Calculated properties

HSE06 gives a neutral B_i center in Hf2IrO8W (space group Cmmm) (24 atoms per supercell) a calculated widest gap near the Fermi level of 0.326 eV and a calculated gap between filled and empty levels of 0.000 eV. DD-PBE0 gives HgMgS4Zn2 (space group I-42m) a calculated widest gap near the Fermi level of 2.877 eV and a calculated gap between filled and empty levels of 2.877 eV. HSE06 gives BaLaNbO6Zn (space group P1) a calculated widest gap near the Fermi level of 4.937 eV and a calculated gap between filled and empty levels of 4.937 eV. rev-vdW-DF2 predicts that rhombohedral barium bismuthate (space group R-3) has a calculated widest gap near the Fermi level of 0.218 eV and a calculated gap between filled and empty levels of 0.218 eV. GW (G0W0 from r2SCAN) gives a Sb_Ge center in α-cristobalite germania (1/8 substitution) (remark: doubtful) a calculated widest gap near the Fermi level of 2.690 eV. Measurements on undoped GeO2 (amorphous) find an optical gap of 5.63 eV. HSE06 predicts that Te substituting for Bi in RbKAuBi (space group Ama2) (1 in 8) has a calculated widest gap near the Fermi level of 0.472 eV, a net spin moment of the cell of 1 μB and a largest spin moment on one atom of 0.090 μB. HSE06+D3(BJ) gives a neutral Se_Cl center in ClSbSe (space group P2_1/m) (24 atoms per supercell) a calculated widest gap near the Fermi level of 1.268 eV and a calculated gap between filled and empty levels of 0.000 eV. PBEsol gives a Sb_Y center in 2H delafossite CuO2Y (1/8 substitution) a calculated widest gap near the Fermi level of 2.193 eV and a calculated gap between filled and empty levels of 2.193 eV. Experiment gives undoped CuO2Y (phase not stated) an optical gap of 3.5 eV. HSE06 gives a neutral O_i center in As3Ga5InP3 (space group Pmm2) (24 atoms per supercell) a calculated widest gap near the Fermi level of 1.752 eV and a calculated gap between filled and empty levels of 1.752 eV. HSE06 predicts that a neutral v_Co center in BiCo2GaNb2 (space group I-42d) (24 atoms per supercell) has a calculated widest gap near the Fermi level of 0.605 eV and a calculated gap between filled and empty levels of 0.000 eV. HSE06 gives a Sn_As center (site 1 of 7) in Al7As7InSb (space group Cm) (1/21 substitution) a calculated widest gap near the Fermi level of 1.493 eV and a calculated gap between filled and empty levels of 0.000 eV. r2SCAN50 predicts that Ge5SnTe6 (space group Pm) has a calculated widest gap near the Fermi level of 2.288 eV and a calculated gap between filled and empty levels of 2.288 eV.